phosphorus nitride imide in No. 19 was studied in r²SCAN, where its ρ_calc equals 2.57 g/cc and its cohesive energy equals 4.30 eV atom⁻¹. RbLu2TaO6 in No. 8 was studied in r2SCAN+rVV10, where its ρ_calc equals 8.95 g/cc, its ΔE vs. competing phases equals 40 meV atom⁻¹ and its cohesive energy equals 6.91 eV atom⁻¹. Within GGA-PBE, Ba2AsTe in R-3m is found to have a ρ_calc of 4.82 g/cc, a ΔE vs. competing phases of 209 meV atom⁻¹ and a cohesive energy of 3.53 eV atom⁻¹. KAg2BS3 in No. 2 was studied in r2SCAN+rVV10, where its ρ_calc equals 3.93 g/cc and its cohesive energy equals 3.81 eV atom⁻¹. Within r2SCAN+rVV10, Co2TiTa2Te4 in No. 164 is found to have a ρ_calc of 8.92 g/cc, a ΔE vs. competing phases of 157 meV atom⁻¹, a cohesive energy of 4.96 eV atom⁻¹ and a density of states at the Fermi level of 0.42 per eV per atom. Rb2Mn2HF5 in No. 8 was studied in r2SCAN+U, where its ρ_calc equals 4.16 g/cc and its ΔE vs. competing phases equals 16 meV atom⁻¹. Within r²SCAN, Mg3MnO4 in Pm-3m is found to have a ρ_calc of 4.09 g/cc, a ΔE vs. competing phases of 34 meV atom⁻¹ and a cohesive energy of 5.14 eV atom⁻¹. Within r2SCAN+rVV10, nickel thioindate in No. 164 is found to have a ρ_calc of 4.44 g/cc, a ΔE vs. competing phases of 59 meV atom⁻¹ and a cohesive energy of 3.85 eV atom⁻¹. Experiment gives NiIn2S4 (spinel, Fd-3m) a density of 4.71 g/cm³ (298 K). Within r²SCAN, RbBe2PS in I4mm is found to have a ρ_calc of 2.95 g/cc. Within r²SCAN, NaAg3O2 in No. 72 is found to have a ρ_calc of 6.61 g/cc, a ΔE vs. competing phases of -25 meV atom⁻¹ and a cohesive energy of 3.13 eV atom⁻¹. CsCoCl4 in F222 was studied in r2SCAN+U, where its ρ_calc equals 2.29 g/cc and its ΔE vs. competing phases equals 105 meV atom⁻¹. Within r2SCAN+D4, C7H5N3S2 in No. 1 is found to have a ρ_calc of 1.35 g/cc.